Computed values

Formula  Space group  Case  Method  Result  measured
RbNbO3  Pm-3m  -  r2SCAN+rVV10  density 5.74 g/cm³; energy above competing phases 17 meV/atom; cohesive energy 5.98 eV/atom  -
CdPt3O6  Cmmm  -  r2SCAN  density 11.23 g/cm³; energy above competing phases -60 meV/atom; cohesive energy 4.35 eV/atom  -
NbRh3  Pm-3m  no spin  r2SCAN  density 11.54 g/cm³; cohesive energy 6.26 eV/atom; states at Fermi level 0.502 per eV per atom  -
ScSbO4  I41/a  -  r2SCAN+rVV10  density 5.44 g/cm³; energy above competing phases -80 meV/atom; cohesive energy 5.69 eV/atom  -
BaNi2(AsO4)2  No. 148  -  r2SCAN  density 5.28 g/cm³; energy above competing phases -30 meV/atom; cohesive energy 4.81 eV/atom  -
chalcopyrite ZnSiP2  -  -  r2SCAN  density 3.41 g/cm³; energy above competing phases -156 meV/atom; cohesive energy 3.63 eV/atom  density 3.39 g/cm³ (X-ray)
AlZr2O4(AsO4)  No. 82  -  r2SCAN  density 5.51 g/cm³; energy above competing phases 24 meV/atom; cohesive energy 6.31 eV/atom  -
TlBa2TaNb2O10  No. 63  -  r2SCAN  density 6.59 g/cm³; energy above competing phases 74 meV/atom; cohesive energy 6.35 eV/atom  -
GdAl7Nb8O32  No. 6  -  r2SCAN  density 4.54 g/cm³; energy above competing phases 52 meV/atom; cohesive energy 6.65 eV/atom  -
Sc4RuBr6  No. 55  -  r2SCAN+rVV10  density 4.06 g/cm³; energy above competing phases 46 meV/atom; cohesive energy 4.50 eV/atom  -
Sr3Y8CrF32  No. 6  -  r2SCAN0  density 4.79 g/cm³  -
Pa2GeO6  No. 8  -  r2SCAN  density 8.77 g/cm³; energy above competing phases 100 meV/atom; cohesive energy 6.94 eV/atom  -
CaPt2Al2  I4/mmm  -  r2SCAN  density 8.63 g/cm³; energy above competing phases 148 meV/atom; cohesive energy 5.09 eV/atom; states at Fermi level 0.38 per eV per atom  -
ordered Sn0.5Si0.5O2  No. 141  -  r2SCAN+rVV10  density 5.55 g/cm³; cohesive energy 5.65 eV/atom  -
CsBaPd6Si2  No. 191  -  r2SCAN  density 6.52 g/cm³; energy above competing phases 166 meV/atom; cohesive energy 4.11 eV/atom; states at Fermi level 0.34 per eV per atom  -
LiInSn2Sb4  No. 121  -  r2SCAN+rVV10  density 5.27 g/cm³; energy above competing phases 45 meV/atom; cohesive energy 2.91 eV/atom  -